Calculated properties

At the RPBE//rev-vdW-DF2 level, the (1 0 0) surface plane of RuSi (No. 221) (outer planes as cut: Ru/Si/Ru/Si at depths of 0.0/1.5/2.9/4.4 Å) (remark: not checked against measurements) shows a surface formation energy (at mid-range chemical potentials) of 2.58 J/m².
At the transition-state theory on optB88-vdW//r2SCAN+rVV10 level, chlorotrimethylsilane adsorbed on bare Cu(111) surface (0.88 nm² periodic slab model) (remark: not checked against measurements) shows a k<sub>B</sub> T² d ln k<sub>des</sub>/dT for molecular desorption at 250 °C of 0.45 eV, a log10[k<sub>des</sub>,mol (s⁻¹)] at 150 °C of 10.2, a log10[k<sub>des</sub>,mol (s⁻¹)] at 250 °C of 11.3, a log10[k<sub>des</sub>,mol (s⁻¹)] at 350 °C of 12.0 and a log10[k<sub>des</sub>,mol (s⁻¹)] at 450 °C of 12.4.
According to a collision-limit estimate on r2SCAN-D4//PBE0-D3(BJ), the gas-phase reaction NH2Br → NH2 + Br (remark: not checked against measurements) has an upper bound on log10(k∞/s⁻¹) at 200 °C of -6.2, an upper bound on log10(k∞/s⁻¹) at 300 °C of -2.3 and an upper bound on log10(k∞/s⁻¹) at 400 °C of 0.5.
At the r2SCAN+rVV10 level, a Se vacancy near the interface of h-BN on monolayer WSe2 (1.6 Å into the monolayer WSe2 from interface 2, at a site bonded to 3 W, Fermi level at the VBM of monolayer WSe2, against trigonal Se) (remark: one site in one model; not converged with the cell's size; not checked against measurements) shows a defect formation energy E<sub>f</sub> for q = 0 of 3.05 eV and a defect formation energy E<sub>f</sub> for q = -1 of 4.15 eV.
At the r²SCAN level, B solutes at the symmetric Σ11 (113)[1-10] tilt boundary in fcc Ir (solute in interstitial positions, 1.17 per nm² of boundary area) shows a minimum B-Ir distance of 2.12 Å, a QTAIM (Bader) atomic charge of the B solute of 0.32 e and a segregation-induced normal expansion of the grain boundary, relative to the undecorated boundary of 0.04 Å.
According to ωB97M-V//r2SCAN+rVV10, BF<sub>3</sub> adsorbed at the hydroxylated (001) surface of anatase TiO<sub>2</sub>, with a terminal OH density of 4.7 nm⁻² (coverage 0.78 × 10¹⁴ cm⁻², molecular state) (remark: not checked against measurements; the real surface's reconstruction is left out) has an adsorption energy, defined as E(adsorbate/surface) − E(surface) − E(free adsorbate) of -0.95 eV.
According to ωB97X-D3(BJ), the gas-phase protolysis Ga(CH3)3 + HI → Ga(CH3)2I + CH4 has a length of the newly formed Ga–I bond in the first product of 2.49 Å, a Mayer bond index for the Ga-I bond formed in the first product of 1.03, a q_Ga (Hirshfeld, product 1) of 0.47 e, a length of the newly formed H–C bond in the second product of 1.10 Å and a Mayer bond order between the newly bonded H and C atoms in the second product of 1.00.
According to HISS, regular O atom near the a-SiO<sub>2</sub>/a-InGaZnO<sub>4</sub> interface (model 2) (3.0 Å into the amorphous SiO2 from interface 2, total charge +1, reaction: O-H → H on another O, sought towards the channel's middle) (remark: one path at one site in one model; not checked against measurements) has an activation energy of the forward reaction of 0.26 eV, an E<sub>a</sub>,rev of 0.19 eV and an energy of reaction (final minus initial state) of 0.07 eV.
According to r2SCAN + transition-state theory with r2SCAN vibrations, PdSi (No. 62) (off-stoichiometric, +0.2 at.% Si) (remark: this method missed its lab check on diffusion in compounds; a lower path may exist) has an Arrhenius activation energy of the c-axis mass-transport diffusion coefficient of complete formula units (not a tracer coefficient) at 300 °C of 2.36 eV, a log10[D<sub>f</sub>.u. (cm² s⁻¹)] for net mass transport, not tracer diffusion, at 100 °C, ∥ c of -34.0, a log10[D<sub>f</sub>.u. (cm² s⁻¹)] for net mass transport, not tracer diffusion, at 300 °C, ∥ c of -22.4, a log10[D<sub>f</sub>.u. (cm² s⁻¹)] for net mass transport, not tracer diffusion, at 400 °C, ∥ c of -19.3, a pre-exponential term of the formula-unit diffusion coefficient for net transport in the c direction (not a tracer diffusivity) of 0.02 cm²/s and a diffusional activation volume, net transport of stoichiometric formula units rather than tracer, c direction of 0.84 atomic volumes.
At the r²SCAN level, WSi<sub>2</sub> (No. 139) (C11b phase, tensile loading in the [001] direction at a fixed hydrostatic pressure of −2 GPa, remaining stresses relaxed, stress and strain measured from the hydrostatically loaded crystal) shows a length of the most stretched W–Si bond at 0% tensile strain of 2.620 Å, a length of the most stretched W–Si bond at 1% tensile strain of 2.648 Å, a length of the most stretched W–Si bond at 2.5% tensile strain of 2.689 Å, a length of the most stretched W–Si bond at 5% tensile strain of 2.763 Å and a length of the most stretched W–Si bond at 7.5% tensile strain of 2.839 Å.
At the DD-PBE0 on HSE06 geometries level, Ti on Si's site next to interstitial H in β-Si3N4 (P63/m) (charge -2, spin 1/2, about Cs symmetry, nucleus: Si with 4 N at 1.63 to 1.76 Å, 3.02 Å from the atom with the most spin, mean of 2 alike) (remark: the isotropic part lacks core polarization) shows an isotropic hyperfine constant a(²⁹Si) of -1.63 MHz and a ²⁹Si anisotropic HFCC A<sub>aniso</sub> (A∥ = A<sub>iso</sub> + 2A_aniso) of 0.65 MHz.
At the rev-vdW-DF2 level, SiBr<sub>3</sub> on the Si-terminated (10-12) surface of TaSi<sub>2</sub> (remark: this method missed its lab check) shows a formation energy taking HBr(g), SiH<sub>4</sub>(g) and H<sub>2</sub>(g) as reference states of -3.45 eV.
At the ωB97M-V without VV10//ωB97X-D3(BJ) level, gaseous PH2(tBu) (name: (tert-butyl)phosphine) (remark: not checked against measurements) shows an α<sub>iso</sub> (static, electronic) of 11.8 Å3.
At the ωB97X-D3(BJ) level, the transition state for gas-phase addition of H<sub>2</sub> to VOCl<sub>3</sub> to form VH(OH)Cl<sub>3</sub> (on the S = 0 spin surface) shows a hydrogen–hydrogen separation in the breaking bond of 1.18 Å, a Mayer bond order (MBO) of the H–H bond being broken of 0.24, a bond-forming V···H distance of 1.69 Å, a Mayer bond index for the forming V-H bond of 0.70, a bond-forming H···O distance of 1.19 Å and a Mayer bond index for the forming H-O bond of 0.48.
According to optB88-vdW//rev-vdW-DF2, the elementary step *H<sub>2</sub>O + *O → 2 *OH over Rh(111) (remark: the same calculation in rev-vdW-DF2 missed its lab check; a lower minimum lies just before the saddle) has an activation energy relative to the separately adsorbed reactants of 0.38 eV.
According to r2SCAN on PBEsol geometries, substitutional W on the Mo site at the 1/2⟨111⟩ edge dislocation in Mo (No. 229) (slip vector 1/2⟨111⟩ on (110), line sense along ⟨112⟩, one defect per 7.7 Å of dislocation length) (remark: this method missed its lab check in other metals; only the best place tried, as it's hardly bound or is repelled) has an E<sub>b</sub> to the dislocation, positive if attractive of -0.01 eV.
According to PBE0-D3(BJ), the gas-phase reaction ScCl3(OH2) → ScCl3 + H2O has a Sc-O bond distance to the departing ligand in the reactant complex of 2.178 Å, a Wiberg-Mayer bond order to the leaving group (total) of 0.34, a k<sub>rel</sub> (relaxed force constant) of the bond undergoing dissociation of 101 N/m, a total Bader charge of the departing ligand in the reactant complex of 0.06 e and an electronic dissociation energy to unrelaxed fragments of 130 kJ mol⁻¹.
At the B2GP-PLYP-D3(BJ)//ωB97X-D3(BJ) level, the gas-phase dissociative ionization e⁻ + C6H5Cl → C6H4Cl⁺ (SMILES Clc1[c]cccc1) + H + 2 e⁻ (parent molecule: chlorobenzene) (remark: this method's mean absolute error is over its lab check's limit) shows an E<sub>th</sub> (thermochemical, 0 K) of 13.47 eV.
According to r2SCAN+rVV10, a surface Al atom (bonded to 6 Ru and 4 Al, and to I and Hf of the adsorbate; 0.1 Å below the adsorbate-free surface's top heavy atom; one of 2 alike) beside intact adsorbed HfI4 on clean RuAl(110) surface (surface coverage 1.00 nm⁻²) (remark: partly dissociated, with a bond stretched by over 18%) has a d<sub>min</sub>(Al–Ru) of 2.48 Å, an Al-Ru bond length (max) of 2.61 Å, a length of the shortest aluminum–aluminum bond of 2.83 Å, a largest bonded Al–Al distance of 2.99 Å, a r(Al_surf–I_ads) of 2.84 Å and a r(Al_surf–Hf_ads) of 2.97 Å.
At the DD-r2SCAN + one-dimensional multiphonon theory with HSE06 coupling level, N<sub>i</sub> in InGaZnO<sub>4</sub> (No. 10) (no cation disorder, net spin moment per supercell 0 μB in charge state +3 and 1 μB in charge state +2) (remark: an unsure charge correction; the repulsion is overstated; such values missed their lab check badly, and real capture can be far faster) shows a direct multiphonon-emission cross section for valence-band hole capture at room temperature, q = +2 of 8.8e-22 cm².
At the scalar-relativistic ωB97M-V level, the isolated neutral Cl–Nb diatomic system (lowest state found, referenced to the free atoms) (remark: not checked against measurements) shows an interatomic potential at 0.25 Å of 7614.2 eV, an interatomic potential at 0.3 Å of 5000.3 eV, an interatomic potential at 0.35 Å of 3485.0 eV, an interatomic potential at 0.4 Å of 2474.9 eV, an interatomic potential at 0.45 Å of 1759.4 eV and an interatomic potential at 0.5 Å of 1284.7 eV.
At the RPBE//r2SCAN+rVV10 level, the reaction 1/2 F2(g) → F(surface) on F adsorbed on clean Ru(0001), coverage 15.9 nm⁻² (in-plane supercell area: 0.76 nm2) (remark: r2SCAN+rVV10 missed its lab check) shows an integral reaction energy at this coverage, averaged from zero coverage of -2.21 eV and a mean differential reaction energy over the coverage step from 11.9 per nm² to this coverage of -1.24 eV.
According to LAK on r2SCAN geometries, an O atom (bonded to 1 In and 3 Zn; 3.13 Å from the defect) at interstitial H (charge -1; as H on metal; nearest metals Zn at 1.7 Å, Zn at 1.7 Å, In at 2.7 Å, In at 3.0 Å and Zn at 3.0 Å) in non-crystalline In-Zn oxide of metal composition In:Zn = 1:5 (remark: such values missed their lab check; a learned potential made the glass; usually not the lowest form at this charge) has a C_Q(¹⁷O) of -1.79 MHz.
At the LAK ΔSCF on r2SCAN geometries level, a Ga atom (with a share of the trapped electrons; neighbours O at 1.86, 1.94 and 1.95 Å; nearest metal Ga at 2.53 Å; 1.42 Å from the defect) at an O vacancy holding one H (charge -1; as H on metal; the missing O was bonded to 3 Ga; nearest metals Ga at 1.4 Å, Ga at 1.6 Å, Ga at 2.2 Å, Ga at 3.4 Å and Zn at 3.4 Å) in non-crystalline Ga-Zn oxide of metal composition Ga:Zn = 2:1 (remark: not checked against measurements; a learned potential made the glass; metals trap two of the electrons, and in HSE06 such forms are almost never as stable as charge +1; without the cell's charged background, about 0.2 eV higher per unit of positive charge) shows an E<sub>B</sub>(Ga 2p) − ⟨E<sub>B</sub>(Ga 2p, defect-free film)⟩ of -0.49 eV.
According to ωB97X-D3(BJ), gaseous MnOBr2⁺ (quintet, rearranged, cation of: dibromooxomanganese) has a R_Mn–O of 1.789 Å and a shortest Mn–Br distance of 2.214 Å.
At the transition-state theory with Eckart tunneling on PBE0-D3(BJ)//ωB97X-D3(BJ) level, the gas-phase abstraction pathway from SiH(CH<sub>3</sub>)<sub>3</sub> + H to SiH(CH<sub>2</sub>)(CH<sub>3</sub>)<sub>2</sub> + H<sub>2</sub> shows a log₁₀[k<sub>∞</sub>(100 °C)/(cm³ molec⁻¹ s⁻¹)] of -13.8, a log₁₀[k<sub>∞</sub>(200 °C)/(cm³ molec⁻¹ s⁻¹)] of -13.2, a log₁₀[k<sub>∞</sub>(300 °C)/(cm³ molec⁻¹ s⁻¹)] of -12.7 and a log₁₀[k<sub>∞</sub>(400 °C)/(cm³ molec⁻¹ s⁻¹)] of -12.3.
At the r2SCAN+rVV10 level, the reaction iPrOH → OiPr* + H* (by O-H scission; iPrOH = isopropanol) on bare W(110) surface (1.13 nm² periodic slab model) (remark: this method missed its lab check on barriers) shows an E<sub>a</sub> from the adsorbed state of 0.28 eV and an E<sub>TS</sub> relative to the separated reactants of -0.94 eV.
According to LAK on r2SCAN geometries, an O atom (bonded to 3 Ga; 3.46 Å from the defect) at interstitial H (charge -1; as H on metal; nearest metals In at 1.8 Å, Ga at 2.1 Å, Ga at 3.1 Å, Ga at 3.4 Å and Ga at 3.7 Å) in non-crystalline In-Ga oxide of metal composition In:Ga = 1:2 (remark: such values missed their lab check; a learned potential made the glass; usually not the lowest form at this charge) has a C_Q(¹⁷O) of 4.61 MHz.
At the harmonic transition-state theory on rev-vdW-DF2 level, the reaction TiCpCl2* + AlH(CH3)2Cl* → Ti(CH3)CpCl2* + AlH(CH3)Cl* on Al-terminated γ-TiAl(110) (remark: this method missed its lab check on barriers; the barrier may be far too high, as the path may not begin at the reactant's lowest pose; only an estimate, as no saddle converged; further bonds break past the saddle) shows a lg(k<sub>rev</sub>/s⁻¹) at 300 °C, site-normalised, unit coverages of 5.7.
According to r²SCAN, interstitial H in amorphous In-Ga oxide (In:Ga = 3:1) (180-atom sample no. 2) (remark: a learned potential made the glass; not checked against measurements; the RPA puts such levels lower in energy) has a (+1/-1) CTL below the CBM (minimum-energy site for each charge, hydridic H only at -1) of -1.36 eV.
According to PBE0-D3(BJ)//ωB97X-D3(BJ), the electron-induced heterolytic dissociation MnH(CO)<sub>2</sub> → MnH(CO)⁻ + CO⁺ in the gas phase (remark: not checked against measurements; a ground state's spin is unsure) has an E<sub>th</sub> (thermochemical, 0 K) of 14.13 eV.
At the r2SCAN+rVV10 level, tetragonal (P42/nmc) ZrO2 with Ce on 12.5% of the cation sites, with the dopants filling adjacent cation planes in turn, normal to the polar phase's c axis (stress-free, Zr28Ce4O64 cell) (remark: this method missed its lab check) shows a relative energy (polar Pca2_1 phase = 0) of 1.1 meV per formula unit.